KSc(SO4)2 (P-3m1, no. 164) by r2SCAN → electron mass (in the ab plane) 1.1 m_e, electron mass (along c) 11 m_e
Cr2S3 (R-3m, no. 166) by r2SCAN+rVV10 → electron mass (in the ab plane) 2.5 m_e
Y2CuO4 (Cmce, no. 64) by r2SCAN → electron mass (along b) 0.99 m_e, electron mass (along c) 1.0 m_e
DyErO2Te (P21/m, no. 11) by r2SCAN → electron mass (at 11° from [10−1]) 0.41 m_e, electron mass (along b) 0.78 m_e, electron mass (at 18° from [101]) 0.96 m_e
La2CuSnO6 (P21/m, no. 11) by r2SCAN → electron mass (along b) 1.6 m_e, electron mass (along a) 1.7 m_e
Sr6CaHf(BO3)6 (R-3, no. 148) by r2SCAN → electron mass (in the ab plane) 1.0 m_e, electron mass (along c) 1.3 m_e
Rb3Na(SeO3)2 (P-3m1, no. 164) by r2SCAN → electron mass (in the ab plane) 1.5 m_e, electron mass (along c) 1.5 m_e
Ni3Se4O10Cl2 (C2/m) by r2SCAN+U → electron mass (at 17° from [101]) 4.5 m_e, electron mass (along b) 8.8 m_e, electron mass (at 4° from [10−1]) 13 m_e
Rb5CoO2Se (P4/mmm, no. 123) by r2SCAN+rVV10 → electron mass (in the ab plane) 0.90 m_e, electron mass (along c) 1.3 m_e
RbLiBaCl4 (P21/m, no. 11) by r2SCAN+rVV10 → electron mass (along b) 0.40 m_e, electron mass (at 11° from c) 0.52 m_e, electron mass (at 11° from the normal to the bc plane) 0.62 m_e
VF4 (Pnnm, no. 58) by r2SCAN+U+rVV10 → electron mass (along c) 3.1 m_e
Sr2CuO3 (Immm, no. 71) by r2SCAN → electron mass (along b) 0.67 m_e, electron mass (along c) 5.8 m_e
WTe2 (P-6m2, no. 187) by r2SCAN+rVV10 → electron mass (in the ab plane) 0.40 m_e, electron mass (along c) 1.2 m_e
C16H10FNOS (P-1) by r2SCAN+rVV10 → electron mass (at 6° from b) 1.4 m_e, electron mass (at 8° from the normal to the bc plane) 6.9 m_e, electron mass (at 7° from c) 16 m_e
BaCe2AgS5 (I4/mcm, no. 140) by r2SCAN → electron mass (in the ab plane) 10 m_e
Ga2Te2ICl (Cm) by r2SCAN+rVV10 → electron mass (along b) 0.15 m_e, electron mass (at 18° from c) 0.53 m_e, electron mass (at 18° from the normal to the bc plane) 3.3 m_e
MnP2O6 (C2/c, no. 15) by r2SCAN+U → electron mass (along c) 0.48 m_e, electron mass (along b) 0.52 m_e, electron mass (normal to the bc plane) 0.55 m_e
CsRhH4 (C2/c, no. 15) by r2SCAN → electron mass (at 13° from the normal to the ab plane) 0.33 m_e, electron mass (along b) 0.97 m_e, electron mass (at 13° from a) 1.6 m_e
K2UTiSe4 (P2/m, no. 10) by r2SCAN+rVV10 → electron mass (along b) 0.71 m_e, electron mass (at 6° from a) 1.3 m_e, electron mass (at 6° from the normal to the ab plane) 4.2 m_e
GaO (Imm2, no. 44) by r2SCAN → electron mass (along b) 0.19 m_e, electron mass (along a) 0.34 m_e, electron mass (along c) 0.34 m_e
Fe(OH)Cl (P21/c) by r2SCAN+U+rVV10 → electron mass (at 3° from c) 15 m_e, electron mass (along b) 22 m_e
ZnIn2S4 (P-42m, no. 111) by r2SCAN → electron mass (in the ab plane) 0.21 m_e, electron mass (along c) 0.23 m_e
CaCl2 (Pbcn) by r2SCAN+rVV10 → electron mass (along c) 0.72 m_e, electron mass (along b) 1.2 m_e, electron mass (along a) 1.4 m_e
Sr3B2N4 (P212121, no. 19) by r2SCAN → electron mass (along c) 0.45 m_e, electron mass (along a) 0.48 m_e, electron mass (along b) 0.49 m_e